DFT results

formula	symmetry	method	remark	enthalpy of formation [eV/atom]
GeSc2Te	No. 194	AM05	doubtful: it includes the strain energy of another functional's geometry	-1.05
Zn3CdAt8	P-3m1	PET-MAD-S 1.6+D3(BJ) (machine-learned potential)	-	-0.63
SbTeZn	No. 31	r²SCAN	-	-0.04
Zn3In2O6	R3m	PBEsol+D3	-	-1.65
Cu3Si2	No. 12	WC	doubtful: it includes the strain energy of another functional's geometry	0.01
Ag2HgSe4Sn	No. 121	rev-vdW-DF2	-	-0.18
LaTiAu2Ga	I-4m2	r2SCAN+SOC	-	-0.67
Au4CuGa	No. 65	SCAN	doubtful: it includes the strain energy of another functional's geometry	-0.11